DFT results

We ran GGA-PBEsol on BaSrY2O5 (Cm) (remark: doubtful) and found that its harmonic mean of the directional hole effective masses is 1.379 m_e.
When KLiAgVO4 (I-4) is calculated with HSE, the harmonic mean of the directional hole effective masses is 4.524 m_e and the E_mix (ref. KAg2VO4 and KLi2VO4, both I-42m) is -19.72 meV/atom.
We ran optB88-vdW on Sr2TeSeV4O16 (C2/m) (remark: doubtful) and found that its harmonic mean of the directional hole effective masses is 2.734 m_e.
We ran r²SCAN on HgZn3S3Se (R3m) and found that its harmonic mean of the directional hole effective masses is 0.390 m_e.
When a sheet of Sn2S3Se (Cm) (2 layers) is calculated with rev-vdW-DF2, the harmonic mean of the directional hole effective masses is 0.457 m_e.
We ran TM on NaAlSe2 (C2/m) (remark: doubtful) and found that its harmonic mean of the directional hole effective masses is 1.659 m_e.
When BaSe2S (P-421m) is calculated with mTASK, the harmonic mean of the directional hole effective masses is 1.703 m_e.
We ran OFR2 on CsAuTeSe2 (C2/c) (remark: doubtful) and found that its harmonic mean of the directional hole effective masses is 1.613 m_e.
We ran r²SCAN on VMoF6 (R-3) (remark: doubtful) and found that its harmonic mean of the directional hole effective masses is 5.916 m_e.
We ran LDA on RbKCl2F12 (R-3) (remark: doubtful) and found that its harmonic mean of the directional hole effective masses is 5.844 m_e.
We ran PBEsol+D3(BJ) on Zn2GeSiAs4 (I-4) and found that its harmonic mean of the directional hole effective masses is 0.139 m_e.
When Na2Li2NpO5 (Cm) is calculated with PBEsol+U (remark: doubtful), the harmonic mean of the directional hole effective masses is 2.551 m_e.
We ran LDA on CsRbMg2P2 (P4mm) (remark: doubtful) and found that its harmonic mean of the directional hole effective masses is 0.747 m_e.
When LiCu2TaSe3S (Cm) is calculated with HSE (remark: doubtful), the harmonic mean of the directional hole effective masses is 0.778 m_e.
We ran HSE on Mg2SiGeP2As2 (C2) and found that its harmonic mean of the directional hole effective masses is 0.300 m_e and its E_mix (ref. MgSiPAs and MgGePAs, both I212121) is -0.214 meV/atom.
When AlIn2Se3 (P1) is calculated with vdW-DF-C09, the harmonic mean of the directional hole effective masses is 0.300 m_e.
We ran SOGGA on HMnCl3 (P-1) (remark: not the ground state; doubtful) and found that its harmonic mean of the directional hole effective masses is 1.475 m_e.
We ran LDA on Zn2GaPN4 (Pmn21) and found that its harmonic mean of the directional hole effective masses is 1.018 m_e.
We ran r²SCAN+D3(BJ) on titanium dibromide (Cm) (remark: doubtful) and found that its harmonic mean of the directional hole effective masses is 0.859 m_e.
We ran rVV10 on a 2D form of Bi2Sb2S3Se3 (Pmc21) (2-layer) and found that its harmonic mean of the directional hole effective masses is 0.539 m_e.
When β-sodium disulfide (P63/mmc) is calculated with HSE, the harmonic mean of the directional hole effective masses is 1.056 m_e.
When Rb2PdF3Cl (Amm2) is calculated with vdW-DF3-opt1 (remark: doubtful), the harmonic mean of the directional hole effective masses is 2.218 m_e.
When FrK2NbO4 (I-42m) is calculated with GGA-PBEsol, the harmonic mean of the directional hole effective masses is 2.651 m_e, the Voigt–Reuss–Hill shear modulus is 10.56 GPa, the E_VRH is 28.55 GPa, the elastic stiffness constant C11 is 67.34 GPa, the elastic stiffness constant C12 is 18.36 GPa and the elastic stiffness constant C13 is 24.89 GPa.
We ran r²SCAN+D3(BJ) on Te2SeO7 (Pmn21) and found that its harmonic mean of the directional hole effective masses is 1.611 m_e.
We ran r²SCAN+D3(BJ) on diindium pentatelluride (C2/m) (remark: doubtful) and found that its harmonic mean of the directional hole effective masses is 0.304 m_e.
When Cs2LiSb (Cmcm) is calculated with r²SCAN (remark: doubtful), the harmonic mean of the directional hole effective masses is 1.772 m_e.
When RbScGaF7 (Amm2) is calculated with r²SCAN (remark: doubtful), the harmonic mean of the directional hole effective masses is 8.239 m_e.
We ran GGA-PBEsol on Al2GeS (I-42d) and found that its harmonic mean of the directional hole effective masses is 0.534 m_e, its Voigt–Reuss–Hill shear modulus is 32.26 GPa, its E_VRH is 83.25 GPa, its elastic stiffness constant C11 is 91.22 GPa and its elastic stiffness constant C12 is 55.75 GPa.
We ran r²SCAN on strontium monofluorophosphate (P21/c) (remark: doubtful) and found that its harmonic mean of the directional hole effective masses is 6.584 m_e.
When Ba3As2O2Se6 (P-3m1) is calculated with revTPSS (remark: doubtful), the harmonic mean of the directional hole effective masses is 0.676 m_e.
We ran mTASK on Zn2Cd2STe3 (Cmm2) and found that its harmonic mean of the directional hole effective masses is 0.319 m_e.
We ran LDA on Ca4GeS5 (I4) and found that its harmonic mean of the directional hole effective masses is 0.531 m_e.